{"compound": "ordered Ba0.5Ca0.5Te", "space_group": "R3m", "method": "MACE-MPA-0 (machine-learned potential)", "volume [Å³ per atom]": 38.8}
{"compound": "Au2AgIn2Sn", "space_group": "P-4m2", "system": "-2.25% biaxial strain in the (001) plane", "method": "DFT (LDA)", "density of states within about 0.2 eV of the Fermi level [states/eV per atom]": 0.330}
{"compound": "Ag2BaTe2", "space_group": "P-3m1", "method": "hybrid DFT (HSE06)", "volume [Å³ per atom]": 31.6}
{"compound": "Zr3MoSTe7", "space_group": "P3m1", "method": "r²SCAN+rVV10", "density of states within about 0.4 eV of the Fermi level [states/eV per atom]": 0.431}